{"compound": "Y6Sb2Te3Se", "space_group": "No. 12", "method": "r2SCAN+rVV10", "imaginary part of the interband dielectric function at 0.5 eV": 54, "imaginary part of the interband dielectric function at 0.75 eV": 20, "imaginary part of the interband dielectric function at 1 eV": 13, "imaginary part of the interband dielectric function at 1.25 eV": 6.2, "imaginary part of the interband dielectric function at 1.5 eV": 4.1, "imaginary part of the interband dielectric function at 2 eV": 4.3}
{"compound": "MoNi6Zn", "space_group": "Pmm2", "method": "r²SCAN", "imaginary part of the interband dielectric function at 3 eV": 16, "imaginary part of the interband dielectric function at 5 eV": 6.6}
{"compound": "SnZn2Au2", "space_group": "No. 127", "method": "r²SCAN", "imaginary part of the interband dielectric function at 0.5 eV": 109, "imaginary part of the interband dielectric function at 0.75 eV": 83, "imaginary part of the interband dielectric function at 1 eV": 58, "imaginary part of the interband dielectric function at 1.25 eV": 48, "imaginary part of the interband dielectric function at 1.5 eV": 38, "imaginary part of the interband dielectric function at 2 eV": 18}
{"compound": "MoTa3Ti", "space_group": "No. 8", "method": "r²SCAN", "imaginary part of the interband dielectric function at 3 eV": 17, "imaginary part of the interband dielectric function at 5 eV": 18}
{"compound": "Pt3Si4", "space_group": "No. 12", "method": "r²SCAN", "imaginary part of the interband dielectric function at 3 eV": 10, "imaginary part of the interband dielectric function at 5 eV": 8.9}
{"compound": "ScSe5", "space_group": "No. 63", "method": "r2SCAN+rVV10", "imaginary part of the interband dielectric function at 3 eV": 3.8, "imaginary part of the interband dielectric function at 5 eV": 6.9}
{"compound": "Zn7Au3Ag2", "space_group": "No. 10", "method": "r²SCAN", "imaginary part of the interband dielectric function at 3 eV": 10, "imaginary part of the interband dielectric function at 5 eV": 3.8}
{"compound": "Ir5Ta4Hf", "space_group": "No. 123", "method": "r²SCAN", "imaginary part of the interband dielectric function at 3 eV": 26, "imaginary part of the interband dielectric function at 5 eV": 14}
{"compound": "Zn2NiCo", "space_group": "No. 139", "method": "r²SCAN", "imaginary part of the interband dielectric function at 0.5 eV": 48, "imaginary part of the interband dielectric function at 0.75 eV": 45, "imaginary part of the interband dielectric function at 1 eV": 47, "imaginary part of the interband dielectric function at 1.25 eV": 47, "imaginary part of the interband dielectric function at 1.5 eV": 32, "imaginary part of the interband dielectric function at 2 eV": 18}
{"compound": "AuSr2GeSi2", "space_group": "No. 69", "method": "r²SCAN", "imaginary part of the interband dielectric function at 3 eV": 12, "imaginary part of the interband dielectric function at 5 eV": 6.8}
{"compound": "Ba2Au3P", "space_group": "Pmm2", "method": "r²SCAN", "imaginary part of the interband dielectric function at 0.5 eV": 9.1, "imaginary part of the interband dielectric function at 0.75 eV": 11, "imaginary part of the interband dielectric function at 1 eV": 10, "imaginary part of the interband dielectric function at 1.25 eV": 14, "imaginary part of the interband dielectric function at 1.5 eV": 12, "imaginary part of the interband dielectric function at 2 eV": 8.0}
{"compound": "Ni5RuZn6", "space_group": "Cmmm", "method": "r²SCAN", "imaginary part of the interband dielectric function at 3 eV": 8.4, "imaginary part of the interband dielectric function at 5 eV": 9.9}
{"compound": "MnWTa4", "space_group": "No. 123", "method": "r²SCAN", "imaginary part of the interband dielectric function at 3 eV": 21, "imaginary part of the interband dielectric function at 5 eV": 15}
{"compound": "TaTiGe2Sb2", "space_group": "No. 99", "method": "r²SCAN", "imaginary part of the interband dielectric function at 3 eV": 25, "imaginary part of the interband dielectric function at 5 eV": 16}
{"compound": "ReNbCe2N6", "space_group": "No. 14", "method": "r²SCAN", "imaginary part of the interband dielectric function at 3 eV": 12, "imaginary part of the interband dielectric function at 5 eV": 7.6}
{"compound": "Sn3InNi4Ca2", "space_group": "No. 115", "method": "r²SCAN", "imaginary part of the interband dielectric function at 3 eV": 7.5, "imaginary part of the interband dielectric function at 5 eV": 6.3}
{"compound": "V2Ni3B2", "space_group": "Cmmm", "method": "r²SCAN", "imaginary part of the interband dielectric function at 0.5 eV": 95, "imaginary part of the interband dielectric function at 0.75 eV": 74, "imaginary part of the interband dielectric function at 1 eV": 55, "imaginary part of the interband dielectric function at 1.25 eV": 42, "imaginary part of the interband dielectric function at 1.5 eV": 31, "imaginary part of the interband dielectric function at 2 eV": 23}
{"compound": "Sc4Pd3Ag", "space_group": "P4/mmm", "method": "r²SCAN", "imaginary part of the interband dielectric function at 0.5 eV": 41, "imaginary part of the interband dielectric function at 0.75 eV": 21, "imaginary part of the interband dielectric function at 1 eV": 17, "imaginary part of the interband dielectric function at 1.25 eV": 10, "imaginary part of the interband dielectric function at 1.5 eV": 6.6, "imaginary part of the interband dielectric function at 2 eV": 5.1}
{"compound": "Zn4MoHf", "space_group": "No. 216", "method": "r²SCAN", "imaginary part of the interband dielectric function at 3 eV": 20, "imaginary part of the interband dielectric function at 5 eV": 7.8}
{"compound": "AlTc2Pa", "space_group": "No. 123", "method": "r²SCAN", "imaginary part of the interband dielectric function at 0.5 eV": 44, "imaginary part of the interband dielectric function at 0.75 eV": 33, "imaginary part of the interband dielectric function at 1 eV": 29, "imaginary part of the interband dielectric function at 1.25 eV": 23, "imaginary part of the interband dielectric function at 1.5 eV": 21, "imaginary part of the interband dielectric function at 2 eV": 21}
{"compound": "Mg4IrPdIn2", "space_group": "P-6m2", "method": "r²SCAN", "imaginary part of the interband dielectric function at 3 eV": 10, "imaginary part of the interband dielectric function at 5 eV": 5.1}
{"compound": "P2Te", "space_group": "C2/m", "method": "r2SCAN+rVV10", "imaginary part of the interband dielectric function at 0.5 eV": 20, "imaginary part of the interband dielectric function at 0.75 eV": 15, "imaginary part of the interband dielectric function at 1 eV": 12, "imaginary part of the interband dielectric function at 1.25 eV": 8.8, "imaginary part of the interband dielectric function at 1.5 eV": 8.5, "imaginary part of the interband dielectric function at 2 eV": 7.4}
{"compound": "Sc5Ir4Al", "space_group": "P4/mmm", "method": "r²SCAN", "imaginary part of the interband dielectric function at 3 eV": 9.5, "imaginary part of the interband dielectric function at 5 eV": 18}
{"compound": "Ga8Ag3Ca3", "space_group": "No. 71", "method": "r²SCAN", "imaginary part of the interband dielectric function at 3 eV": 18, "imaginary part of the interband dielectric function at 5 eV": 4.7}